Simulation summary

Crystal; Space group; System; Functional; Remark; Result
a Ge vacancy near the interface of SiO2 on Si0.5Ge0.5(001) strained to Si; -; 4.9 Å into the Si0.5Ge0.5 from interface 2, at a site bonded to 2 Ge + 2 Si; TASK; "one site in one model; shallow levels aren't counted; a nearby site is lower; a lower state of another sort isn't counted; the defect moves or rebonds away from this site"; "equilibrium charge state with E_F = E_VBM of Si0.5Ge0.5 0.00 e; q(E_F = E_CBM), Si0.5Ge0.5 -2 e"
bare Ir(111); -; ordered monolayer of the amine C4H11N (R-NH2 → RNH2*, R = butyl), 3.93 molecules per nm², 1 per cell; optB88-vdW on rev-vdW-DF2 geometries; "this kind of calculation missed its lab check; such changes were mostly too negative; noisy by about 0.05 eV"; coating-induced work function change -3.08 eV
hexafluoroacetylacetone (enol) adsorbed on α-cristobalite SiO2(101) with 4.9 F per nm²; -; coverage 0.61 per nm², intact; r2SCAN+rVV10; -; "shortest adsorbate-surface H(ads)···O(surf) contact (non-bonded) 2.49 Å; largest Δr(C–F) upon adsorption 0.023 Å"
diamond cubic Si; Fd-3m, cubic; Sb on a lattice site paired with a Si interstitial, total magnetic moment 0 μB for q = +3 and 1 μB for q = +2, metastable configuration at q = +2; r2SCAN meta-GGA; "the pair isn't bound at some charges; this method missed its lab check"; "E(3+/2+) - E_VBM 0.03 eV; E_CBM - E(3+/2+) 0.75 eV"
clean RuAl(110) surface; -; ordered monolayer of the thiol C7H8S (R-SH → RS* + ½ H2, R = benzyl), 3.19 molecules per square nanometre, with 2 in the computational cell; BEEF-vdW on rev-vdW-DF2 geometries; "not checked against measurements; r2SCAN+rVV10's magnetism here may be an artefact"; work function of the unfunctionalized surface 4.91 eV
wurtzite GaN; -; Al incorporated on the Ga sublattice paired with Mn incorporated on the Ga sublattice, charge 0, spin 2, about Cs symmetry, nucleus: N with 1 Al at 1.87 Å, 2 Ga at 1.94 Å and 1 Mn at 2.02 Å, 2.02 Å from the atom with the most spin; r2SCAN on HSE06 geometries; in a test radical the isotropic part was over 25% off the all-electron value; "isotropic hyperfine parameter A_iso of ¹⁴N 3.64 MHz; dipolar hyperfine coupling T of ¹⁴N (A∥ = A_iso + 2T) 0.72 MHz"
amorphous In-Ga-Zn oxide (In:Ga:Zn = 5:1:6); -; "In atom (bonded to 4 O and 1 H; to 5 O without the defect; 1.83 Å from the defect) at an O vacancy holding one H (charge -1; as H on metal; the missing O was bonded to 2 In and 2 Zn; nearest metals Zn at 1.8 Å, In at 1.9 Å, In at 1.9 Å, Zn at 2.5 Å and Zn at 3.1 Å)"; LAK on r2SCAN geometries; "such values missed their lab check, which had only other elements; a learned potential made the glass; the structure isn't a minimum in HSE06; metals trap two of the electrons, and in HSE06 such forms are almost never as stable as charge +1"; nuclear quadrupole interaction constant C_Q(¹¹⁵In) -253 MHz
alpha-Al2O3; -; Ga incorporated on the Al sublattice paired with Mg incorporated on the Al sublattice, charge +1, spin 1, about C1 symmetry, nucleus: Mg with 6 O at 1.94 to 2.34 Å, part of the defect, 2.34 Å from the atom with the most spin; HSE06 hybrid DFT; the isotropic part lacks core polarization; "²⁵Mg HFC principal component A_ii (smallest in magnitude) 0.57 MHz; ²⁵Mg HFC principal component A_ii (middle in magnitude) 1.42 MHz; largest-magnitude principal value of the ²⁵Mg hyperfine tensor 1.47 MHz"
hydroxylated wurtzite ZnO(0001), with 5.6 bridging OH per nm²; -; "Zn atom (in HOZn; bonded to O, and to 2 O of the surface) of the adsorbed product of the step O-ZnEt* + OH → O-Zn(OH)* + Et (earlier: ZnEt2 binds at O-H and loses Et as C2H6), coverage 0.92 per nm²"; HSE06 ΔSCF on r2SCAN+rVV10 geometries; "its lab check passed, but had no case like this; the slab has an unscreened polarization field; the slab's own field lowers the top's lines by roughly 0.2 eV against the substrate's; the product may have lower forms"; zinc 2p3/2 core-electron binding energy shift (ΔCEBE) from the same level in the substrate 1.10 eV
cubic GaP; -; O incorporated on the P sublattice paired with S incorporated on the P sublattice, charge +1, spin 1/2, about Cs symmetry, nucleus: P with 4 Ga at 2.36 Å, 5.98 Å from the atom with the most spin, mean of 2 alike; HSE06 hybrid DFT; "this charge is never the stable one; the isotropic part lacks core polarization"; "³¹P Fermi contact hyperfine constant 43.1 MHz; b(³¹P) (A∥ = a + 2b) 5.45 MHz"
amorphous Ga-Zn oxide (Ga:Zn = 5:1); -; "Ga atom (neighbours O at 1.82, 1.84, 1.87 and 1.93 Å; nearest metal Ga at 3.03 Å; 3.8 Å from the defect) at an O vacancy holding one H (charge 0; as H on metal; the missing O was bonded to 3 Ga; nearest metals Ga at 1.8 Å, Ga at 1.9 Å, Ga at 2.5 Å, Ga at 3.0 Å and Zn at 3.0 Å)"; LAK on r2SCAN geometries; "not checked against measurements; a learned potential made the glass; the isotropic part lacks core polarization; this form is never the stable one in HSE06"; "Fermi contact term of the ⁶⁹Ga nucleus -37.8 MHz; ⁶⁹Ga hyperfine tensor eigenvalue closest to zero -34.6 MHz; principal ⁶⁹Ga HFCC (middle in magnitude) -38.7 MHz; largest-magnitude principal value of the ⁶⁹Ga hyperfine tensor -40.1 MHz"
gas-phase reaction Ru(CO)4(SMe2) → Ru(CO)4 + Me2S; -; -; a collision-limit estimate on PBE0-D3(BJ); not checked against measurements; maximum possible log10 k∞ at 200 °C, k∞ in s⁻¹ 6.6
amorphous Ga2O3; -; "Ga atom (neighbours O at 1.80, 1.85, 1.88 and 1.93 Å; nearest metal Ga at 2.98 Å; 7.28 Å from the defect) at an O vacancy (charge +1; the missing O was bonded to 3 Ga; nearest metals Ga at 1.9 Å, Ga at 2.2 Å, Ga at 3.1 Å, Ga at 3.1 Å and Ga at 3.2 Å)"; LAK on r2SCAN geometries; "a learned potential made the glass; this form is never the stable one in HSE06"; "spin-up minus spin-down s-electron count in the atomic PAW sphere 0.012 electrons; spin-up minus spin-down p occupancy of the atom's PAW sphere 0.013 electrons; d-orbital spin population in the atom's PAW sphere 0.003 electrons"
clean TiN(100); -; "O atom (in C6H5CoO; bonded to C, and to Ti of the surface) of the adsorbed product of the step CoCp(CO)2 → Co(C5H5)(CO)* + CO*, coverage 0.86 × 10¹⁴ cm⁻²"; r2SCAN on r2SCAN+rVV10 geometries; the product may have lower forms; "Bader effective charge of oxygen in the ground state -1.27 e; final-state Bader charge of O, including the core-hole charge -0.79 e; Bader electrons gained by the adsorbate upon core-hole creation (overestimates the charge transfer) 0.67"
cubic In2O3; -; Al incorporated on the In sublattice paired with Mo incorporated on the In sublattice, charge +2, spin 1/2, on the In site with 6 O at a mean 2.18 Å and the In site with 6 O at a mean 2.19 Å, about C1 symmetry, nucleus: Mo with 6 O at 1.81 to 2.24 Å, part of the defect and with the most spin; DD-PBE0 on HSE06 geometries; "transition-metal guests' couplings missed their lab check; the orbital term is left out, and may be large"; "⁹⁵Mo Fermi-contact hyperfine constant 96.9 MHz; anisotropic ⁹⁵Mo hyperfine constant b (A∥ = a + 2b) 35.0 MHz"
amorphous phase of In-Ga-Zn-O with 1:1:2 cation stoichiometry; -; O atom (bonded to 1 In, 1 Ga and 2 Zn at 1.84 to 2.21 Å), defect-free, melt-quenched sample 8; r2SCAN meta-GGA; "such values missed their lab check; a learned potential made the glass"; "¹⁷O quadrupolar coupling constant C_Q 3.80 MHz; asymmetry η_Q of the quadrupole coupling tensor 0.68"